Within r²SCAN+rVV10, HfNBr in R-3m is found to have an E_exf per unit area of 16.9 meV/Å^2, a layer exfoliation energy (ΔE_exf) of 32 meV atom⁻¹ and a monolayer ionization energy of 6.55 eV.
Within r²SCAN+rVV10, the (110) surface of orthorhombic As2 Cs2 Si1 in Ibam (Cs-terminated, with As beneath) (remark: The ionisation energy lies outside the usual range, so it may be wrong) is found to have a Δz of surface Cs (positive away from the slab center) of -0.12 angstrom.
Within r²SCAN with HSE06 band edges, the N_S defect in monoclinic B2 S6 Sr3 in C2/c (8f site at (0.07, 0.2, 0.93), most favorable growth conditions for the defect) is found to have a formation energy for EF in the middle of the band gap of 3.27 eV.
A small hole polaron in monoclinic Ge1 O6 S2 in P2_1/c was studied in r²SCAN, where its energy gain upon self-trapping equals 1.32 eV, its height of the level above the top of the valence band equals 3.11 eV, its distortion energy E_dist equals 1.79 eV and its barrier height for site-to-site hopping equals 0.59 eV.
Y on Al's site next to Y on Al's site in alpha-Al2O3 in R-3c was studied in HSE06 (remark: shallow levels aren't counted), where its highest stable charge state equals 2 e and its lowest stable charge state q_min equals -1 e.
The (110) surface of Hg3ZnS4 in P-43m (ending in half a plane of Hg over S) was studied in r²SCAN+rVV10, where its offset of occupied surface levels above the VB edge equals 0.34 eV and its isotropic surface stress f (tensile positive) equals 0.2 N/m.
B on Ge's site in La2GeI2 in R-3m was studied in DD-RSH-CAM, where its (-/0) CTL above the VBM equals 0.65 eV and its (-/0) CTL below the CBM equals 0.02 eV.
Within r²SCAN+rVV10 with HSE06 band edges, the Ce_In defect in rhombohedral Al1 As2 In1 in R3m is found to have a (0/+) CTL above the VBM of 0.07 eV and a (0/+) CTL below the CBM of 1.32 eV.
S on Zn's site in ZnGa2S4 in P-42m was studied in HSE06, where its (0/+) CTL above the VBM equals 0.75 eV, its (0/+) CTL below the CBM equals 2.42 eV, its (2-/0) CTL above the VBM equals 2.29 eV and its (2-/0) CTL below the CBM equals 0.88 eV.
Within HSE06, the Sb_Bi defect in orthorhombic BiSbSe3 in Pnma (remark: further charges may be stable) is found to have a (0/2+) CTL above the VBM of 0.35 eV and a (0/2+) CTL below the CBM of 0.99 eV.
Within r²SCAN, the (21-31) surface of rhombohedral La6 O12 Ta1 in R-3 (O-terminated, with O and 2 O beneath) is found to have a specific surface energy of 0.64 J m⁻².
Within r²SCAN+rVV10 with HSE06 band edges, the Te_Sb defect in orthorhombic Sb1 Sc1 Te3 in Pnma (at the allowed chemical potentials that minimize its formation energy) is found to have a formation energy for EF in the middle of the band gap of 0.85 eV.
H vacancy in ZnC6H2O4N2·2H2O in P-1 (site 2i at 0.2 0.75 0.64, in equilibrium with the phases into which the crystal would decompose) was studied in r²SCAN+rVV10 with HSE06 band edges (remark: further charges may be stable), where its ΔEf(q = +1) with the Fermi energy at the VBM equals 1.25 eV, its ΔEf(q = 0) with the Fermi energy at the VBM equals 2.08 eV and its ΔEf(q = -1) with the Fermi energy at the VBM equals 5.63 eV.
The (001) surface of MgCd3Te4 in I-42m (ending in half a plane of Cd over 2 Te) was studied in r²SCAN+rVV10, where its isotropic surface stress f (tensile positive) equals 0.1 N/m.
Within r²SCAN with HSE06 band edges, the N_O defect in triclinic Ba3 O18 P4 V2 in P-1 (2i position, fractional coordinates 0.05, 0.48, 0.13) is found to have a number of unpaired electrons per defect of charge +3 of 0.00, a number of unpaired electrons per defect of charge +2 of 1, a number of unpaired electrons per defect of charge +1 of 0.00, a number of unpaired electrons per defect of charge 0 of 1 and a number of unpaired electrons per defect of charge -1 of 0.00.
Within r²SCAN, a vacancy of B next to interstitial H in BN in F-43m (remark: v_B(-3) may not be converged) is found to have an association energy for V_B (q = -3) + H_i (q = +1) -> (V_B–H_i) (q = -2) (> 0 is attractive) of 7.26 eV.
The N_i defect in orthorhombic Ca1 N2 Si1 in Pbca was studied in r²SCAN with HSE06 band edges (remark: further charges may be stable), where its (3-/-) CTL above the VBM equals 3.59 eV and its (3-/-) CTL below the CBM equals 1.15 eV.
Within PBE0, the (N_O–Cu_i) defect complex in baddeleyite-type HfO2 is found to have a (2+/4+) CTL above the VBM of 1.51 eV, a (+/2+) CTL above the VBM of 1.98 eV and a (0/+) CTL above the VBM of 2.59 eV.
Within r²SCAN, Al on Ga's site next to Zn on Ga's site in wurtzite GaN in P63mc is found to have a minimum energy found with respect to the nearest pair for charge -1 and defect–defect distance 4.5 Å of 0.02 eV.
monoclinic Ba2 P3 Pd1 in P2_1/c was studied in r²SCAN+rVV10, where its ΔHf equals -1.09 eV atom⁻¹.
Within r²SCAN, the (111) surface of ScFeC2 in P4/nmm (ending in C over ScC) is found to have a local moment on the iron atoms nearest the surface of 2.38 μB.
Within HSE06, the (010) surface of monoclinic C4H6ClCuN10 in P2/c (Cl-terminated, with half a layer of H and 2 C beneath, from the bulk band edges) is found to have an electron affinity (EA) of 5.33 eV.
rhombohedral Br6 Na2 Re1 in R-3 was studied in r²SCAN+rVV10, where its χ (monolayer) equals 4.82 eV, its monolayer thickness between outermost atomic centers equals 2.99 angstrom, its relaxation strain of the exfoliated layer equals 0.0 %, its bulk interlayer spacing equals 5.97 angstrom and its shortest distance between atoms in adjacent layers equals 3.82 angstrom.
Within DD-RSH-CAM, the Zr_Zn defect in wurtsalt ZnZrN2 in P3m1 (remark: further charges may be stable) is found to have a (+/2+) CTL above the VBM of 2.80 eV and a (+/2+) CTL below the CBM of 0.59 eV.